Computed values

According to r2SCAN ΔSCF on HSE06 geometries, an Al atom (bonded to 3 N at 1.76 to 1.89 Å; 2.2 Å from the defect's centre; 1.1 Å into the Al0.25Ga0.75N from the interface at the N face (000-1) of Al0.25Ga0.75N) at an N vacancy (charge +1; 3.3 Å into the Al0.25Ga0.75N from the interface at the N face (000-1) of Al0.25Ga0.75N) in a stack of Si3N4 on the polar faces of Al0.25Ga0.75N (remark: atoms' shifts narrowly missed their lab check; one small model of the interface; the frozen core made Al's shifts 12% off in test molecules) has a ΔBE (Al 2p, same atom, with defect minus without) of 0.91 eV. At the r2SCAN ΔSCF level, the Mo-Al pair (Mo_In–Al_In) in bixbyite indium oxide (charge +3, on the In site with 6 O at 2.18 Å and the In site with 6 O at 2.13 to 2.23 Å, atom: Al with 5 O at 1.85 to 1.97 Å, part of the defect) (remark: such values missed their lab check, which had only other elements) shows a ΔEB(Al 2p) relative to Al_In (q = 0) of 0.97 eV, an initial-state term of ΔEB(Al 2p) (reference: Al on the In site, defect charge 0) of 0.95 eV and a core-hole screening contribution to the Al 2p binding-energy shift with respect to substitutional Al_In with charge 0 of 0.02 eV. According to PBEsol ΔSCF on r2SCAN geometries, the Li-Al pair (Li_i–Al_Si) in quartz (silica) (P3221) (charge 0, atom: Al with 4 O at 1.70 to 1.77 Å and 1 Li at 2.60 Å, part of the defect) (remark: such values missed their lab check, which had only other elements) has a ΔEB(Al 2p) relative to Al_Si (q = -1) of 1.32 eV. At the HSE06 ΔSCF on r2SCAN geometries level, vanadium (V, which isn't a vacancy) on Al's site in rhombohedral LaAlO3 (R-3c) (charge +2, atom: Al with 6 O at 1.87 to 1.98 Å, 3.8 Å from the defect) (remark: such values missed their lab check, which had only other elements) shows an Al 2p binding energy shift with respect to the pristine bulk of 0.29 eV. According to r2SCAN ΔSCF on HSE06 geometries, an Al atom (bonded to 4 O at 1.73 to 1.82 Å; 3.2 Å from the defect's centre; 1.6 Å into the amorphous Al2O3 from the interface at the Ga face (0001) of GaN) at an O vacancy with added H (charge +3; 2.7 Å into the amorphous Al2O3 from the interface at the Ga face (0001) of GaN) in a stack of Al2O3 on GaN(0001) (remark: atoms' shifts narrowly missed their lab check; one small model of the interface; the glass has partly ordered; includes a wider rearrangement of the stack; atoms move off their sites; the passivant doesn't stay bonded at the defect; the frozen core made Al's shifts 12% off in test molecules) has a ΔBE (Al 2p, same atom, with defect minus without) of 0.79 eV. According to r2SCAN ΔSCF, an Al atom (bonded to 3 O at 1.73 to 1.78 Å and 1 N at 1.84 Å; bonded to the added N; 3.0 Å into the amorphous Al2O3 from the electrode's outer plane) at N on O's site (1.2 Å outside the electrode's outer plane) in a stack of amorphous Al2O3 between W(110) electrodes with 6.2 more O per nm² (remark: atoms' shifts narrowly missed their lab check; one small model of the interface; the stack has a lower, rebuilt form; the shift's zero is unsure by a few tenths of an eV; the frozen core made Al's shifts 12% off in test molecules) has an Al 2p binding energy shift with respect to the average in defect-free amorphous Al2O3 at 3–5.5 Å from the metal of -1.17 eV. According to r2SCAN ΔSCF, the Cu-N pair (Cu_i–N_O) in α-alumina (R-3c) (charge 0, atom: Al with 5 O at 1.83 to 2.17 Å and 1 N at 1.85 Å, 1.9 Å from the defect) (remark: such values missed their lab check, which had only other elements) has an Al 2p binding energy shift with respect to the pristine bulk of -0.53 eV, an initial-state contribution to the Al 2p core-level shift relative to the perfect crystal of -0.40 eV and a final-state contribution to the Al 2p core-level shift relative to the perfect crystal of -0.13 eV. According to HSE06 ΔSCF, an Al atom (bonded to 4 O at 1.86 to 2.08 Å; 1.6 Å from the defect's centre; 4.1 Å into the amorphous Al2O3 from the interface at the Ga face (0001) of Al0.25Ga0.75N) at an O vacancy (charge 0; 3.6 Å into the amorphous Al2O3 from the interface at the Ga face (0001) of Al0.25Ga0.75N) in a stack of Al2O3 on Al0.25Ga0.75N(0001) (remark: atoms' shifts narrowly missed their lab check; one small model of the interface; the glass has partly ordered; the frozen core made Al's shifts 12% off in test molecules) has a ΔBE (Al 2p, same atom, with defect minus without) of -0.92 eV. At the r2SCAN ΔSCF on HSE06 geometries level, an Al atom (bonded to 1 Ga at 2.41 Å and 3 As at 2.46 Å; bonded to the added Ga; 3.5 Å into the Al0.25Ga0.75As from the interface) at Ga on As's site (charge -1; spin moment 1 μB; 4.9 Å into the Al0.25Ga0.75As from the interface) in a stack of epitaxial Al0.25Ga0.75As constrained to the in-plane lattice of its GaAs(001) substrate (remark: atoms' shifts narrowly missed their lab check; one small model of the interface; the alloy is an ordered stand-in; the mean of any spin-split line; not converged with the cell's size; the frozen core made Al's shifts 12% off in test molecules) shows an Al 2p XPS chemical shift relative to the average binding energy inside defect-free Al0.25Ga0.75As of -1.06 eV. According to r2SCAN ΔSCF, the O-Al pair (O_N–Al_B) in hexagonal boron nitride (at the measured lattice, charge +1, atom: Al with 3 N at 1.74 to 2.01 Å and 1 O at 1.79 Å, part of the defect) (remark: such values missed their lab check, which had only other elements) has a ΔEB(Al 2p) relative to Al_B (q = 0) of 2.08 eV, an initial-state term of ΔEB(Al 2p) (reference: Al on the B site, defect charge 0) of 2.00 eV and a core-hole screening contribution to the Al 2p binding-energy shift with respect to substitutional Al_B with charge 0 of 0.08 eV. At the HSE06 ΔSCF on r2SCAN geometries level, the F-Al pair (F_O–Al_Si) in zirconium silicate (I41/amd) (charge 0, atom: Al with 3 O at 1.70 Å and 1 F at 1.76 Å, part of the defect) (remark: such values missed their lab check, which had only other elements) shows a ΔEB(Al 2p) relative to Al_Si (q = -1) of 1.16 eV. At the PBEsol ΔSCF on r2SCAN geometries level, an Al atom (bonded to 4 O at 1.83 to 2.01 Å and 2 Mo at 2.80 to 3.14 Å; 2.4 Å into the amorphous Al2O3 from the electrode's outer plane) in a stack of Al2O3 (amorphous) between the (110) faces of two molybdenum electrodes (remark: atoms' shifts narrowly missed their lab check; one small model of the interface; the stack has a lower, rebuilt form; the shift's zero is unsure by a few tenths of an eV; the frozen core made Al's shifts 12% off in test molecules) shows an Al 2p peak shift toward higher binding energy from the average position in a-Al2O3 at 3 to 5.5 Å from the metal surface of -1.00 eV, an initial-state part of the Al 2p XPS chemical shift, measured from the mean peak position 3–5.5 Å away from the metal in the amorphous Al2O3 of -0.06 eV and a final-state part of the Al 2p CLS (vs. a-Al2O3 mean, 3–5.5 Å from the metal) of -0.94 eV. At the r2SCAN ΔSCF on HSE06 geometries level, an Al atom (bonded to 2 O at 1.77 to 1.78 Å and 1 C at 1.97 Å; 1.9 Å from the defect's centre; 1.1 Å into the amorphous Al2O3 from the interface at the C face (000-1) of 4H-SiC) at an O vacancy (charge 0; 1.8 Å into the amorphous Al2O3 from the interface at the C face (000-1) of 4H-SiC) in a stack of Al2O3 layer on the 4H-SiC(0001) surface (remark: atoms' shifts narrowly missed their lab check; one small model of the interface; the frozen core made Al's shifts 12% off in test molecules) shows an EB − ⟨EB⟩ for Al 2p (average taken inside the amorphous Al2O3 without the defect) of -0.95 eV. At the HSE06 ΔSCF on r2SCAN geometries level, the As-Al pair (As_Si–Al_Si) in 4H-silicon carbide (4H polytype, charge 0, on the Si site with 4 C at 1.89 to 1.90 Å and the Si site with 4 C at 1.88 to 1.89 Å, atom: Al with 4 C at 1.97 to 1.99 Å, part of the defect) (remark: such values missed their lab check, which had only other elements) shows a ΔEB(Al 2p) relative to Al_Si (q = -1) of 0.43 eV. According to PBEsol ΔSCF on HSE06 geometries, an Al atom (bonded to 4 O at 1.71 to 1.72 Å; 2.2 Å from the defect's centre; 1.5 Å into the amorphous Al2O3 from the interface) at an O vacancy (charge +2; 2.0 Å into the amorphous Al2O3 from the interface) in a stack of non-crystalline ZrO2 layer over a non-crystalline Al2O3 underlayer (remark: atoms' shifts narrowly missed their lab check; one small model of the interface; includes a wider rearrangement of the stack; the frozen core made Al's shifts 12% off in test molecules) has an EB − ⟨EB⟩ for Al 2p (average taken inside the amorphous Al2O3 without the defect) of -0.21 eV, a ΔE_init(Al 2p) relative to the mean binding energy inside defect-free a-Al2O3 of -0.04 eV and a core-hole screening part of the aluminum 2p XPS peak shift from the mean position inside the defect-free amorphous Al2O3 layer of -0.17 eV. According to r2SCAN ΔSCF on HSE06 geometries, an Al atom (bonded to 5 O at 1.80 to 1.92 Å; 2.3 Å from the defect's centre; 2.1 Å into the amorphous Al2O3 from the interface) at an O vacancy with added F (charge +1; 2.1 Å into the amorphous Al2O3 from the interface) in a stack of non-crystalline Al2O3 layer over a non-crystalline InGaZn4O7 underlayer (remark: atoms' shifts narrowly missed their lab check; one small model of the interface; the frozen core made Al's shifts 12% off in test molecules) has an EB − ⟨EB⟩ for Al 2p (average taken inside the amorphous Al2O3 without the defect) of 0.13 eV. According to r2SCAN ΔSCF on HSE06 geometries, an Al atom (bonded to 3 O at 1.70 to 1.78 Å and 1 F at 1.76 Å; bonded to the added F; 2.0 Å into the amorphous Al2O3 from the interface) at an O vacancy with added H and F (charge +2; 0.1 Å into the amorphous Al2O3 from the interface) in a stack of non-crystalline Al2O3 layer over a non-crystalline InGaZnO4 underlayer (remark: atoms' shifts narrowly missed their lab check; one small model of the interface; includes a wider rearrangement of the stack; the frozen core made Al's shifts 12% off in test molecules) has an EB − ⟨EB⟩ for Al 2p (average taken inside the amorphous Al2O3 without the defect) of 0.81 eV. At the HSE06 ΔSCF level, an Al atom (bonded to 4 O at 1.73 to 1.86 Å; 1.9 Å from the defect's centre; 0.2 Å into the amorphous InGa3Zn2O8 from the interface) at N on O's site with added H (charge +4; spin moment 2 μB; 0.4 Å into the amorphous InGa3Zn2O8 from the interface) in a stack of amorphous Al2O3 on amorphous InGa3Zn2O8 (remark: atoms' shifts narrowly missed their lab check; one small model of the interface; the mean of any spin-split line; includes a wider rearrangement of the stack; an unsure alignment; the frozen core made Al's shifts 12% off in test molecules; includes this model's interface dipole) shows an EB − ⟨EB⟩ for Al 2p (average taken inside the amorphous Al2O3 without the defect) of 0.27 eV. According to PBEsol ΔSCF on HSE06 geometries, an Al atom (bonded to 4 O at 1.69 to 1.82 Å; 3.3 Å from the defect's centre; 2.7 Å into the amorphous Al2O3 from the interface) at a Si dangling bond (backed by two Si and one O) with P in place of the Si (charge 0; 0.5 Å into the Si from the interface) in a stack of Al2O3 on Si(001) (remark: atoms' shifts narrowly missed their lab check; one small model of the interface; the frozen core made Al's shifts 12% off in test molecules) has a ΔBE (Al 2p, same atom, with defect minus without) of -0.08 eV, a ΔEB^initial(Al 2p) vs. the same atom without the defect of -0.04 eV and a screening part of the defect-induced Al 2p core-level shift (same atom, with vs. without the defect) of -0.04 eV. According to HSE06 ΔSCF on r2SCAN geometries, the H-Al pair (H_i–Al_Sc) in cubic scandium oxide (Ia-3) (charge +1, on the Sc site with 6 O at 2.12 Å, atom: Al with 6 O at 1.88 to 2.06 Å, part of the defect) (remark: such values missed their lab check, which had only other elements) has a ΔEB(Al 2p) relative to Al_Sc (q = 0) of 0.34 eV. According to HSE06 ΔSCF, an Al atom (bonded to 5 O at 1.74 to 2.03 Å; 3.8 Å from the defect's centre; 1.4 Å into the amorphous Al2O3 from the interface) at an O vacancy with 2 N in place of 2 O beside it (charge +4; 0.9 Å into the amorphous Al2O3 from the interface) in a stack of amorphous-Al2O3/bixbyite-In2O3(001) stack (remark: atoms' shifts narrowly missed their lab check; one small model of the interface; includes a wider rearrangement of the stack; atoms move off their sites; the frozen core made Al's shifts 12% off in test molecules) has an EB − ⟨EB⟩ for Al 2p (average taken inside the amorphous Al2O3 without the defect) of 0.24 eV. According to HSE06 ΔSCF on r2SCAN geometries, the H-Sc pair (H_i–Sc_Al) in aluminum nitride (charge +1, atom: Al with 4 N at 1.85 to 1.96 Å, 2.0 Å from the defect) (remark: such values missed their lab check, which had only other elements) has an Al 2p binding energy shift with respect to the pristine bulk of 0.89 eV. According to PBEsol ΔSCF on HSE06 geometries, an Al atom (bonded to 5 O at 1.81 to 2.01 Å; 4.0 Å from the defect's centre; at the interface) at an O vacancy with added 2 H (charge +4; 1.4 Å into the amorphous Al2O3 from the interface) in a stack of non-crystalline Al2O3 layer over a non-crystalline SiO2 underlayer (remark: atoms' shifts narrowly missed their lab check; one small model of the interface; includes a wider rearrangement of the stack; an unsure alignment; the passivant doesn't stay bonded at the defect; the frozen core made Al's shifts 12% off in test molecules) has a ΔBE (Al 2p, same atom, with defect minus without) of 2.96 eV, a ΔEB^initial(Al 2p) vs. the same atom without the defect of 2.99 eV and a screening part of the defect-induced Al 2p core-level shift (same atom, with vs. without the defect) of -0.03 eV. According to r2SCAN ΔSCF on HSE06 geometries, an Al atom (bonded to 4 O at 1.77 to 1.82 Å; 2.1 Å from the defect's centre; 2.8 Å into the amorphous Al2O3 from the interface) at an O vacancy (charge +2; 3.3 Å into the amorphous Al2O3 from the interface) in a stack of amorphous Al2O3 on amorphous In3GaZn2O8 (remark: atoms' shifts narrowly missed their lab check; one small model of the interface; includes a wider rearrangement of the stack; the frozen core made Al's shifts 12% off in test molecules) has a ΔBE (Al 2p, same atom, with defect minus without) of 0.93 eV. At the r2SCAN ΔSCF on HSE06 geometries level, an Al atom (bonded to 5 O at 1.77 to 2.07 Å; 3.6 Å from the defect's centre; 4.4 Å into the amorphous Al2O3 from the interface) at an O vacancy (charge 0; 3.5 Å into the amorphous Al2O3 from the interface) in a stack of Al2O3-on-germanium system with (001) substrate orientation (remark: atoms' shifts narrowly missed their lab check; one small model of the interface; the frozen core made Al's shifts 12% off in test molecules) shows an EB − ⟨EB⟩ for Al 2p (average taken inside the amorphous Al2O3 without the defect) of -0.50 eV. According to PBEsol ΔSCF on HSE06 geometries, an Al atom (bonded to 4 O at 1.73 to 1.78 Å; 2.2 Å from the defect's centre; 2.9 Å into the amorphous Al2O3 from the interface) at an O vacancy (charge +2; 1.0 Å into the amorphous Al2O3 from the interface) in a stack of a-Al2O3/(-201) β-Ga2O3 heterostructure (remark: atoms' shifts narrowly missed their lab check; one small model of the interface; the glass has partly ordered; the frozen core made Al's shifts 12% off in test molecules) has an EB − ⟨EB⟩ for Al 2p (average taken inside the amorphous Al2O3 without the defect) of 0.72 eV, a ΔE_init(Al 2p) relative to the mean binding energy inside defect-free a-Al2O3 of 0.69 eV and a core-hole screening part of the aluminum 2p XPS peak shift from the mean position inside the defect-free amorphous Al2O3 layer of 0.03 eV. At the PBEsol ΔSCF on r2SCAN geometries level, the La-Al pair (La_Hf–Al_Hf) in HZO (Pc) (polar orthorhombic phase, Hf and Zr in alternate (001) planes, charge -2, atom: Al with 5 O at 1.83 to 2.15 Å, part of the defect) (remark: such values missed their lab check, which had only other elements) shows a ΔEB(Al 2p) relative to Al_Hf (q = -1) of -0.20 eV. At the r2SCAN ΔSCF level, an Al atom (bonded to 4 O at 1.74 to 1.84 Å; 2.0 Å from the defect's centre; 4.0 Å into the amorphous Al2O3 from the electrode's outer plane) at an O vacancy (2.0 Å into the amorphous Al2O3 from the electrode's outer plane) in a stack of amorphous Al2O3 between TaN(001) electrodes with 4.8 more O per nm² (remark: atoms' shifts narrowly missed their lab check; one small model of the interface; the stack has a lower, rebuilt form; includes a wider rearrangement of the stack; the shift's zero is unsure by a few tenths of an eV; the frozen core made Al's shifts 12% off in test molecules) shows an Al 2p binding energy shift with respect to the average in defect-free amorphous Al2O3 at 3–5.5 Å from the metal of 0.07 eV.